[r²SCAN+rVV10] monoclinic AgSbBr4 (C2/c, monoclinic): electron effective mass in a direction tilted 2 degrees from the perpendicular to the ab plane = 0.81 m_e, conduction-band effective mass at 2° from the a axis = 2.7 m_e, me* along b = 5.0 m_e
[r²SCAN+U] rhombohedral TlBe2CrF8 (R-3, rhombohedral): electron mass parallel to the c-axis = 26 m_e
[r²SCAN+rVV10] orthorhombic aluminium oxybromide (Pca21, orthorhombic): electron mass parallel to the c-axis = 0.40 m_e, me* along b = 0.43 m_e, effective mass of electrons along the crystallographic a axis = 0.43 m_e
[r2SCAN] monoclinic HoScO2Se (P21/m, monoclinic): electron m* at 10° relative to the c axis = 0.59 m_e, effective mass of conduction electrons along a direction inclined 10° to the reciprocal lattice vector a* = 0.95 m_e, me* along b = 1.0 m_e
[r²SCAN+U] trigonal Cs3Ag2UBr9 (P-3m1, trigonal): me* in the ab plane = 6.8 m_e, electron mass parallel to the c-axis = 38 m_e
[r²SCAN+rVV10] Ba2CaPbSe4 (P2/m): me* along b = 0.39 m_e, effective mass of electrons at an angle of 2° to [101] = 0.41 m_e, effective mass of electrons at an angle of 2° to [10−1] = 0.77 m_e
[r2SCAN] rhombohedral Pb2HgNpO6 (R3, rhombohedral): me* in the ab plane = 2.1 m_e, electron mass parallel to the c-axis = 0.84 m_e
[r²SCAN+rVV10] triclinic Rb2Ni2UTe4 (P-1, triclinic): conduction-band effective mass at 7° from the a axis = 1.0 m_e, electron effective mass at 19° from the b axis = 5.0 m_e, electron effective mass in a direction tilted 18 degrees from the perpendicular to the ab plane = 15 m_e
[r2SCAN] YSiO (R-3m): me* in the ab plane = 0.72 m_e, electron mass parallel to the c-axis = 1.7 m_e
[r²SCAN+rVV10] C10H28Cl4N4O4 (P-1): electron effective mass at 20° from the b axis = 1.1 m_e, effective mass of conduction electrons along a direction inclined 18° to the reciprocal lattice vector a* = 2.0 m_e, electron m* at 12° relative to the c axis = 4.2 m_e
[r²SCAN+rVV10] trigonal silver dicyanamide (P3121, trigonal): me* in the ab plane = 0.82 m_e, electron mass parallel to the c-axis = 0.41 m_e
[r²SCAN+U+rVV10] MnAl2I6Br2 (C2/m): electron effective mass along [101] = 2.5 m_e, electron m* at 22° relative to the c axis = 3.6 m_e, me* along b = 4.3 m_e
[r²SCAN+U] monoclinic KFeCrF6 (C2/c, monoclinic): effective mass of electrons along the crystallographic a axis = 18 m_e, me* along b = 28 m_e
[r2SCAN] monoclinic LiPbVO5 (C2/c, monoclinic): electron m* at 6° relative to the c axis = 0.77 m_e, effective mass of conduction electrons along a direction inclined 6° to the reciprocal lattice vector a* = 1.3 m_e, me* along b = 1.7 m_e
[r²SCAN+rVV10] Tl3ZnBr5 (I4/mcm): me* in the ab plane = 0.68 m_e, electron mass parallel to the c-axis = 1.9 m_e
[r²SCAN+rVV10] orthorhombic CsHoSiS4 (P212121, orthorhombic): me* along b = 0.83 m_e, effective mass of electrons along the crystallographic a axis = 1.3 m_e
[r²SCAN+rVV10] rhombohedral Tl3Y3PaS8 (R-3m, rhombohedral): me* in the ab plane = 2.0 m_e, electron mass parallel to the c-axis = 1.7 m_e
[r2SCAN] Bi2Cu5B4O14 (P-1): effective mass of conduction electrons along a direction inclined 13° to the reciprocal lattice vector a* = 11 m_e, electron effective mass in a direction tilted 29 degrees from the perpendicular to the ab plane = 14 m_e, electron effective mass at 32° from the b axis = 34 m_e
[r²SCAN+U+rVV10] triclinic HgMnI3 (P-1, triclinic): effective mass of electrons at an angle of 9° to [01−1] = 2.1 m_e, effective mass of electrons at an angle of 11° to [111] = 3.3 m_e, effective mass of electrons at an angle of 20° to [1−1−1] = 6.3 m_e
[r²SCAN+rVV10] C5H6N2O4 (C2/c): electron effective mass along [101] = 2.5 m_e, me* along b = 8.0 m_e
[r²SCAN+U] orthorhombic ZnNiF4 (Cmmm, orthorhombic): electron mass parallel to the c-axis = 0.47 m_e, me* along b = 0.49 m_e, effective mass of electrons along the crystallographic a axis = 0.50 m_e
[r²SCAN+rVV10] hexagonal BaBi2S4 (P-6, hexagonal): me* in the ab plane = 8.4 m_e, electron mass parallel to the c-axis = 0.18 m_e
[r²SCAN+rVV10] rhombohedral Sc2GeAt2 (R-3m, rhombohedral): me* in the ab plane = 0.33 m_e, electron mass parallel to the c-axis = 5.6 m_e
[r²SCAN+rVV10] hexagonal CsCmTe2 (P63/mmc, hexagonal): me* in the ab plane = 0.48 m_e, electron mass parallel to the c-axis = 0.72 m_e